Calculated properties

- orthorhombic CoBiTe [Pmn2₁]: r2SCAN+rVV10 E_form -0.08 eV/atom
- trigonal ScCu₂InO₄ [P3̄m1]: PBEsol E_form -1.78 eV/atom